Relaxed structures from a DFT study of Y on Ir's site at the 1/2⟨110⟩ 60° dislocation in Ir (Fm-3m)

They can include metastable forms and reference structures, such as a clean host or a free molecule. Learned potentials proposed many of the starting structures, and made any amorphous part.

The defect in the dipole's cell (Ir629Y), relaxed in PBEsol with the first 429 atoms held:
630
Lattice="41.2196 0 -0.6772 1.2199 26.5685 0.7014 0 0 8.1259" pbc="T T T"
Ir 29.19 1.041 -0.292
Ir 24.336 1.26 -0.314
Ir 26.027 3.374 -0.24
Ir 27.737 5.492 -0.171
Ir 22.82 5.698 -0.175
Ir 24.94 7.872 -0.109
Ir 20.484 8.04 -0.073
Ir 26.536 10.019 -0.053
Ir 41.806 18.627 -0.056
Ir 16.011 7.983 0.024
Ir 21.998 10.23 -0.01
Ir 28.119 12.183 -0.007
Ir 23.564 12.403 0.025
Ir 29.71 14.351 0.036
Ir 17.475 10.246 0.074
Ir 19.005 12.484 0.07
Ir 25.146 14.57 0.064
Ir 15.953 14.682 0.139
Ir 20.551 14.695 0.09
Ir 31.289 16.51 0.081
Ir 26.728 16.74 0.107
Ir 22.118 16.889 0.12
Ir 37.31 18.581 0.092
Ir 32.864 18.65 0.14
Ir 12.946 10.178 0.213
Ir 14.444 12.432 0.158
Ir 11.351 14.57 0.23
Ir 28.342 18.902 0.157
Ir 23.715 19.074 0.159
Ir 35.217 20.875 0.216
Ir 30.177 21.048 0.21
Ir 25.382 21.24 0.206
Ir 11.497 7.925 0.259
Ir 9.859 12.287 0.304
Ir 40.238 20.882 0.269
Ir 36.831 23.016 0.337
Ir 31.897 23.159 0.285
Ir 27.056 23.379 0.269
Ir 28.732 25.497 0.338
Ir 23.893 25.694 0.313
Ir 8.376 9.992 0.387
Ir 6.76 14.384 0.36
Ir 3.665 16.476 0.445
Ir 33.594 25.281 0.363
Ir 41.779 23.073 0.463
Ir 7.292 1.122 0.678
Ir 8.803 3.365 0.669
Ir 10.305 5.602 0.677
Ir 12.145 1.304 0.775
Ir 17.028 1.386 0.948
Ir 13.699 3.519 0.879
Ir 21.9 1.357 1.022
Ir 18.641 3.585 1.041
Ir 26.766 1.15 1.052
Ir 28.447 3.265 1.122
Ir 23.597 3.489 1.104
Ir 15.245 5.711 1.092
Ir 25.317 5.599 1.183
Ir 20.22 5.746 1.175
Ir 27.206 7.746 1.238
Ir 18.258 8.008 1.315
Ir 22.705 7.995 1.259
Ir 24.265 10.141 1.319
Ir 3.972 20.985 1.343
Ir 19.733 10.259 1.379
Ir 25.842 12.299 1.363
Ir 21.284 12.469 1.398
Ir 27.432 14.466 1.405
Ir 22.851 14.649 1.43
Ir 39.549 18.618 1.397
Ir 5.482 23.209 1.39
Ir 6.988 25.452 1.382
Ir 13.752 7.978 1.495
Ir 15.216 10.219 1.49
Ir 16.726 12.467 1.462
Ir 13.652 14.636 1.533
Ir 18.251 14.704 1.465
Ir 29.015 16.632 1.451
Ir 24.428 16.827 1.468
Ir 15.171 16.891 1.512
Ir 19.802 16.921 1.481
Ir 35.088 18.574 1.476
Ir 30.62 18.785 1.506
Ir 12.038 19.034 1.535
Ir 26.037 19 1.513
Ir 16.707 19.131 1.51
Ir 21.382 19.122 1.511
Ir 8.789 21.141 1.481
Ir 13.537 21.285 1.504
Ir 18.272 21.353 1.531
Ir 10.291 23.387 1.456
Ir 15.081 23.522 1.514
Ir 11.82 25.629 1.454
Ir 12.154 12.372 1.579
Ir 9.054 14.484 1.645
Ir 10.546 16.768 1.584
Ir 7.398 18.868 1.626
Ir 32.638 20.94 1.566
Ir 37.769 20.859 1.583
Ir 27.77 21.151 1.564
Ir 23.007 21.306 1.554
Ir 29.471 23.274 1.63
Ir 24.653 23.467 1.613
Ir 19.867 23.557 1.579
Ir 16.652 25.742 1.564
Ir 21.483 25.749 1.647
Ir 9.222 7.81 1.74
Ir 10.664 10.097 1.656
Ir 7.565 12.187 1.735
Ir 5.95 16.577 1.71
Ir 39.316 23.04 1.737
Ir 34.341 23.053 1.656
Ir 31.159 25.386 1.703
Ir 26.309 25.604 1.682
Ir 2.84 18.652 1.851
Ir 9.719 1.218 2.072
Ir 11.224 3.461 2.081
Ir 14.583 1.353 2.225
Ir 19.468 1.397 2.347
Ir 16.165 3.555 2.34
Ir 12.782 5.647 2.277
Ir 29.19 1.041 2.416
Ir 24.336 1.26 2.395
Ir 21.138 3.581 2.435
Ir 1.477 20.935 2.418
Ir 26.027 3.374 2.469
Ir 27.737 5.492 2.538
Ir 17.706 5.741 2.507
Ir 22.82 5.698 2.534
Ir 24.94 7.872 2.6
Ir 20.484 8.04 2.636
Ir 16.011 7.983 2.732
Ir 26.536 10.019 2.656
Ir 21.998 10.23 2.698
Ir 28.119 12.183 2.702
Ir 23.564 12.403 2.733
Ir 29.71 14.351 2.745
Ir 41.806 18.627 2.653
Ir 3.046 23.114 2.665
Ir 17.475 10.246 2.783
Ir 19.005 12.484 2.778
Ir 25.146 14.57 2.772
Ir 15.953 14.682 2.848
Ir 20.551 14.695 2.799
Ir 31.289 16.51 2.79
Ir 26.728 16.74 2.816
Ir 17.486 16.921 2.847
Ir 22.118 16.889 2.828
Ir 37.31 18.581 2.8
Ir 32.864 18.65 2.849
Ir 6.395 21.055 2.807
Ir 11.166 21.22 2.848
Ir 7.888 23.301 2.78
Ir 12.688 23.464 2.837
Ir 9.407 25.544 2.772
Ir 12.946 10.178 2.922
Ir 14.444 12.432 2.867
Ir 11.351 14.57 2.938
Ir 12.857 16.839 2.896
Ir 28.342 18.902 2.866
Ir 9.711 18.96 2.923
Ir 14.371 19.093 2.871
Ir 19.045 19.142 2.863
Ir 23.715 19.074 2.867
Ir 35.217 20.875 2.925
Ir 30.177 21.048 2.919
Ir 25.382 21.24 2.915
Ir 15.905 21.333 2.87
Ir 20.639 21.343 2.898
Ir 17.475 23.554 2.904
Ir 14.233 25.7 2.857
Ir 11.497 7.925 2.968
Ir 9.859 12.287 3.013
Ir 8.244 16.68 2.993
Ir 40.238 20.882 2.977
Ir 36.831 23.016 3.045
Ir 31.897 23.159 2.993
Ir 27.056 23.379 2.977
Ir 22.258 23.529 2.953
Ir 28.732 25.497 3.046
Ir 23.893 25.694 3.022
Ir 19.07 25.762 2.969
Ir 8.376 9.992 3.096
Ir 6.76 14.384 3.069
Ir 5.106 18.754 3.079
Ir 33.594 25.281 3.072
Ir 3.665 16.476 3.154
Ir 41.779 23.073 3.171
Ir 7.292 1.122 3.386
Ir 8.803 3.365 3.377
Ir 10.305 5.602 3.386
Ir 12.145 1.304 3.484
Ir 13.699 3.519 3.587
Ir 17.028 1.386 3.657
Ir 21.9 1.357 3.731
Ir 18.641 3.585 3.749
Ir 26.766 1.15 3.761
Ir 28.447 3.265 3.831
Ir 23.597 3.489 3.813
Ir 15.245 5.711 3.801
Ir 25.317 5.599 3.892
Ir 20.22 5.746 3.883
Ir 27.206 7.746 3.947
Ir 18.258 8.008 4.023
Ir 22.705 7.995 3.968
Ir 24.265 10.141 4.028
Ir 19.733 10.259 4.088
Ir 25.842 12.299 4.071
Ir 21.284 12.469 4.106
Ir 27.432 14.466 4.114
Ir 22.851 14.649 4.139
Ir 39.549 18.618 4.106
Ir 3.972 20.985 4.051
Ir 5.482 23.209 4.098
Ir 6.988 25.452 4.091
Ir 13.752 7.978 4.203
Ir 15.216 10.219 4.199
Ir 16.726 12.467 4.17
Ir 13.652 14.636 4.241
Ir 18.251 14.704 4.174
Ir 29.015 16.632 4.16
Ir 24.428 16.827 4.177
Ir 15.171 16.891 4.221
Ir 19.802 16.921 4.19
Ir 35.088 18.574 4.184
Ir 30.62 18.785 4.215
Ir 12.038 19.034 4.244
Ir 26.037 19 4.222
Ir 16.707 19.132 4.218
Ir 21.382 19.122 4.219
Ir 8.789 21.141 4.19
Ir 13.537 21.285 4.213
Ir 18.272 21.353 4.239
Ir 10.291 23.387 4.164
Ir 15.081 23.522 4.222
Ir 11.82 25.629 4.163
Ir 12.154 12.372 4.288
Ir 10.546 16.768 4.292
Ir 7.398 18.868 4.335
Ir 32.638 20.94 4.275
Ir 37.769 20.859 4.292
Ir 27.77 21.151 4.273
Ir 23.007 21.306 4.263
Ir 29.471 23.274 4.339
Ir 24.653 23.467 4.322
Ir 19.867 23.557 4.287
Ir 16.652 25.742 4.273
Ir 9.222 7.81 4.449
Ir 10.664 10.097 4.365
Ir 7.565 12.187 4.444
Ir 9.054 14.484 4.353
Ir 5.95 16.577 4.419
Ir 39.316 23.04 4.446
Ir 34.341 23.053 4.365
Ir 31.159 25.386 4.411
Ir 26.309 25.604 4.39
Ir 21.483 25.749 4.355
Ir 2.84 18.652 4.56
Ir 9.719 1.218 4.78
Ir 11.224 3.461 4.79
Ir 14.583 1.353 4.933
Ir 16.165 3.555 5.048
Ir 12.782 5.647 4.985
Ir 29.19 1.041 5.125
Ir 24.336 1.26 5.103
Ir 19.468 1.397 5.056
Ir 21.138 3.581 5.144
Ir 1.477 20.935 5.127
Ir 26.027 3.374 5.178
Ir 27.737 5.492 5.246
Ir 17.706 5.741 5.216
Ir 22.82 5.698 5.243
Ir 24.94 7.872 5.308
Ir 20.484 8.04 5.344
Ir 16.011 7.983 5.441
Ir 26.536 10.019 5.365
Ir 21.998 10.23 5.407
Ir 28.119 12.183 5.411
Ir 23.564 12.403 5.442
Ir 41.806 18.627 5.361
Ir 3.046 23.114 5.374
Ir 17.475 10.246 5.492
Ir 19.005 12.484 5.487
Ir 29.71 14.351 5.454
Ir 25.146 14.57 5.481
Ir 20.551 14.695 5.508
Ir 31.289 16.51 5.499
Ir 26.728 16.74 5.525
Ir 22.118 16.889 5.537
Ir 37.31 18.581 5.509
Ir 6.395 21.055 5.516
Ir 7.888 23.301 5.489
Ir 12.688 23.464 5.546
Ir 9.407 25.544 5.481
Ir 12.946 10.178 5.63
Ir 14.444 12.432 5.576
Ir 11.351 14.57 5.647
Ir 15.953 14.682 5.556
Ir 12.857 16.839 5.605
Ir 17.486 16.921 5.556
Ir 32.864 18.65 5.557
Ir 28.342 18.902 5.574
Ir 9.711 18.96 5.631
Ir 14.371 19.093 5.58
Ir 19.045 19.142 5.572
Ir 23.715 19.074 5.576
Ir 35.217 20.875 5.634
Ir 30.177 21.048 5.628
Ir 11.166 21.22 5.557
Ir 25.382 21.24 5.623
Ir 15.905 21.333 5.579
Ir 20.639 21.343 5.607
Ir 17.475 23.554 5.613
Ir 14.233 25.7 5.565
Ir 11.497 7.925 5.676
Ir 9.859 12.287 5.722
Ir 8.244 16.68 5.702
Ir 40.238 20.882 5.686
Ir 31.897 23.159 5.702
Ir 27.056 23.379 5.686
Ir 22.258 23.529 5.662
Ir 23.893 25.694 5.73
Ir 19.07 25.762 5.678
Ir 8.376 9.992 5.804
Ir 6.76 14.384 5.778
Ir 5.106 18.754 5.788
Ir 36.831 23.016 5.754
Ir 33.594 25.281 5.78
Ir 28.732 25.497 5.755
Ir 3.665 16.476 5.862
Ir 41.779 23.073 5.88
Ir 7.292 1.122 6.095
Ir 8.803 3.365 6.086
Ir 10.305 5.602 6.094
Ir 12.145 1.304 6.192
Ir 13.699 3.519 6.296
Ir 17.028 1.386 6.366
Ir 21.9 1.357 6.439
Ir 26.766 1.15 6.47
Ir 28.447 3.265 6.539
Ir 23.597 3.489 6.521
Ir 18.641 3.585 6.458
Ir 15.245 5.711 6.509
Ir 25.317 5.599 6.6
Ir 20.22 5.746 6.592
Ir 27.206 7.746 6.655
Ir 18.258 8.008 6.732
Ir 22.705 7.995 6.677
Ir 24.265 10.141 6.737
Ir 19.733 10.259 6.796
Ir 25.842 12.299 6.78
Ir 21.284 12.469 6.815
Ir 27.432 14.466 6.823
Ir 22.851 14.649 6.848
Ir 39.549 18.618 6.814
Ir 3.972 20.985 6.76
Ir 5.482 23.209 6.807
Ir 6.988 25.452 6.799
Ir 13.752 7.978 6.912
Ir 15.216 10.219 6.908
Ir 16.726 12.467 6.879
Ir 18.251 14.704 6.882
Ir 29.015 16.632 6.869
Ir 24.428 16.827 6.886
Ir 15.171 16.891 6.929
Ir 19.802 16.921 6.899
Ir 35.088 18.574 6.893
Ir 30.62 18.785 6.923
Ir 26.037 19 6.931
Ir 16.707 19.132 6.927
Ir 21.382 19.122 6.928
Ir 8.789 21.141 6.899
Ir 13.537 21.285 6.922
Ir 18.272 21.353 6.948
Ir 10.291 23.387 6.873
Ir 15.081 23.522 6.931
Ir 11.82 25.629 6.871
Ir 12.154 12.372 6.997
Ir 13.652 14.636 6.95
Ir 10.546 16.768 7.001
Ir 7.398 18.868 7.043
Ir 12.038 19.034 6.952
Ir 32.638 20.94 6.983
Ir 37.769 20.859 7.001
Ir 27.77 21.151 6.981
Ir 23.007 21.306 6.971
Ir 29.471 23.274 7.048
Ir 24.653 23.467 7.03
Ir 19.867 23.557 6.996
Ir 16.652 25.742 6.982
Ir 10.664 10.097 7.074
Ir 9.054 14.484 7.062
Ir 5.95 16.577 7.128
Ir 34.341 23.053 7.074
Ir 31.159 25.386 7.12
Ir 26.309 25.604 7.099
Ir 21.483 25.749 7.064
Ir 9.222 7.81 7.158
Ir 7.565 12.187 7.153
Ir 39.316 23.04 7.155
Ir 2.84 18.652 7.269
Ir 9.719 1.218 7.489
Ir 11.224 3.461 7.498
Ir 14.583 1.353 7.642
Ir 12.782 5.647 7.694
Ir 19.468 1.397 7.765
Ir 16.165 3.555 7.757
Ir 1.477 20.935 7.836
Ir 21.138 3.581 7.852
Ir 17.706 5.741 7.925
Ir 3.046 23.114 8.083
Ir 6.395 21.055 8.225
Ir 7.888 23.301 8.198
Ir 9.407 25.544 8.19
Ir 12.857 16.839 8.313
Ir 17.486 16.921 8.265
Ir 9.711 18.96 8.34
Ir 14.371 19.093 8.289
Ir 19.045 19.142 8.28
Ir 11.166 21.22 8.266
Ir 15.905 21.333 8.287
Ir 20.639 21.343 8.316
Ir 12.688 23.464 8.254
Ir 17.475 23.554 8.321
Ir 14.233 25.7 8.274
Ir 8.244 16.68 8.411
Ir 22.258 23.529 8.371
Ir 19.07 25.762 8.387
Ir 5.106 18.754 8.497
Ir 34.017 0.87 -0.262
Ir 38.848 0.85 -0.193
Ir 35.61 3.023 -0.198
Ir 30.851 3.168 -0.224
Ir 32.506 5.322 -0.163
Ir 40.435 3.055 -0.13
Ir 37.201 5.196 -0.146
Ir 34.134 7.5 -0.117
Y 38.818 7.458 -0.112
Ir 29.497 7.64 -0.119
Ir 35.743 9.686 -0.085
Ir 31.111 9.811 -0.072
Ir 40.398 9.754 -0.109
Ir 37.288 11.913 -0.062
Ir 38.824 14.134 -0.052
Ir 40.341 16.381 -0.073
Ir 32.69 11.985 -0.031
Ir 34.263 14.159 0.005
Ir 35.822 16.357 0.029
Ir 5.272 12.093 0.448
Ir 38.46 25.211 0.425
Ir 2.286 7.549 0.545
Ir 6.926 7.705 0.469
Ir 3.777 9.812 0.504
Ir 2.173 14.213 0.518
Ir 2.466 0.947 0.604
Ir 4 3.189 0.608
Ir 0.752 5.307 0.564
Ir 5.51 5.435 0.587
Ir 0.688 11.986 0.553
Ir 36.43 0.838 1.12
Ir 31.604 0.939 1.074
Ir 33.242 3.094 1.145
Ir 38.033 3.037 1.189
Ir 34.87 5.269 1.202
Ir 30.127 5.397 1.186
Ir 31.806 7.557 1.233
Ir 39.636 5.203 1.255
Ir 36.423 7.469 1.267
Ir 41.216 7.5 1.259
Ir 33.418 9.739 1.276
Ir 38.035 9.737 1.288
Ir 28.816 9.905 1.289
Ir 34.99 11.926 1.31
Ir 39.591 11.922 1.27
Ir 30.399 12.075 1.334
Ir 36.542 14.135 1.335
Ir 41.104 14.168 1.258
Ir 38.083 16.357 1.34
Ir 2.133 25.273 1.272
Ir 31.985 14.241 1.376
Ir 33.556 16.405 1.414
Ir 36.023 25.215 1.742
Ir 6.082 9.896 1.807
Ir 4.468 14.29 1.794
Ir 40.906 25.238 1.843
Ir 0.055 0.873 1.904
Ir 1.606 3.116 1.934
Ir 3.135 5.361 1.928
Ir 4.615 7.619 1.869
Ir 1.47 9.752 1.898
Ir 2.978 12.014 1.862
Ir 1.387 16.414 1.887
Ir 4.877 1.03 1.997
Ir 6.401 3.273 1.99
Ir 7.895 5.521 1.959
Ir 34.018 0.871 2.447
Ir 38.846 0.845 2.516
Ir 35.641 3.054 2.513
Ir 30.85 3.168 2.485
Ir 32.5 5.318 2.545
Ir 40.447 3.031 2.593
Ir 37.254 5.261 2.556
Ir 34.108 7.502 2.606
Ir 38.822 7.47 2.617
Ir 29.497 7.641 2.591
Ir 35.729 9.697 2.63
Ir 40.363 9.693 2.59
Ir 31.108 9.812 2.635
Ir 40.341 16.381 2.636
Ir 37.28 11.938 2.663
Ir 32.689 11.986 2.676
Ir 38.825 14.141 2.657
Ir 34.262 14.162 2.712
Ir 35.821 16.357 2.74
Ir 4.56 25.354 2.693
Ir 38.46 25.21 3.134
Ir 6.926 7.704 3.178
Ir 3.781 9.816 3.212
Ir 5.273 12.093 3.157
Ir 2.173 14.213 3.226
Ir 2.468 0.944 3.312
Ir 4.001 3.188 3.315
Ir 0.768 5.297 3.276
Ir 5.513 5.435 3.295
Ir 2.312 7.549 3.266
Ir 0.672 11.955 3.261
Ir 36.43 0.843 3.827
Ir 31.606 0.942 3.782
Ir 38.033 3.045 3.894
Ir 33.249 3.096 3.851
Ir 34.877 5.273 3.907
Ir 39.616 5.255 3.937
Ir 30.122 5.397 3.895
Ir 36.477 7.468 3.948
Ir 41.166 7.496 3.945
Ir 31.812 7.558 3.944
Ir 33.411 9.745 3.986
Ir 38.048 9.688 3.97
Ir 28.816 9.907 3.998
Ir 34.982 11.93 4.019
Ir 39.591 11.915 3.975
Ir 30.399 12.075 4.043
Ir 36.543 14.128 4.044
Ir 41.105 14.162 3.965
Ir 38.082 16.361 4.048
Ir 2.135 25.272 3.983
Ir 31.985 14.241 4.085
Ir 33.555 16.405 4.123
Ir 6.085 9.895 4.516
Ir 4.467 14.288 4.503
Ir 36.025 25.217 4.451
Ir 0.052 0.88 4.614
Ir 1.613 3.113 4.643
Ir 3.141 5.355 4.638
Ir 4.609 7.618 4.581
Ir 1.463 9.749 4.605
Ir 2.973 12.013 4.569
Ir 1.386 16.412 4.596
Ir 40.91 25.234 4.552
Ir 4.878 1.03 4.706
Ir 6.402 3.273 4.699
Ir 7.894 5.52 4.668
Ir 38.845 0.845 5.224
Ir 34.017 0.871 5.153
Ir 35.64 3.054 5.223
Ir 30.85 3.168 5.193
Ir 40.445 3.031 5.274
Ir 32.499 5.318 5.253
Ir 37.253 5.26 5.285
Ir 34.11 7.499 5.288
Ir 38.822 7.466 5.283
Ir 29.497 7.641 5.297
Ir 35.729 9.697 5.329
Ir 40.361 9.693 5.318
Ir 31.108 9.812 5.347
Ir 37.282 11.939 5.345
Ir 40.342 16.381 5.344
Ir 32.689 11.985 5.388
Ir 38.825 14.143 5.365
Ir 34.262 14.162 5.423
Ir 35.822 16.357 5.445
Ir 4.561 25.355 5.402
Ir 38.46 25.21 5.842
Ir 2.311 7.55 5.947
Ir 6.926 7.704 5.884
Ir 3.781 9.816 5.92
Ir 5.273 12.093 5.865
Ir 2.173 14.213 5.934
Ir 2.468 0.944 6.023
Ir 4.001 3.188 6.026
Ir 0.768 5.297 5.977
Ir 5.513 5.434 6.005
Ir 0.672 11.955 5.972
Ir 36.429 0.839 6.534
Ir 31.604 0.94 6.491
Ir 38.032 3.038 6.601
Ir 33.242 3.093 6.558
Ir 39.634 5.203 6.619
Ir 34.87 5.269 6.614
Ir 30.127 5.396 6.603
Ir 36.425 7.464 6.631
Ir 41.216 7.499 6.627
Ir 31.806 7.558 6.655
Ir 33.417 9.739 6.695
Ir 38.038 9.737 6.658
Ir 28.816 9.905 6.707
Ir 34.99 11.927 6.728
Ir 39.592 11.923 6.682
Ir 41.104 14.169 6.671
Ir 2.133 25.272 6.688
Ir 30.399 12.075 6.752
Ir 36.542 14.135 6.756
Ir 31.985 14.241 6.793
Ir 33.556 16.406 6.832
Ir 38.083 16.357 6.757
Ir 6.082 9.896 7.224
Ir 4.468 14.29 7.211
Ir 36.023 25.215 7.16
Ir 0.055 0.874 7.325
Ir 3.135 5.361 7.346
Ir 4.615 7.619 7.291
Ir 1.469 9.751 7.311
Ir 2.977 12.014 7.276
Ir 1.387 16.414 7.305
Ir 40.907 25.238 7.26
Ir 4.877 1.03 7.415
Ir 1.606 3.115 7.352
Ir 6.402 3.273 7.408
Ir 7.895 5.521 7.377
Ir 4.561 25.354 8.111
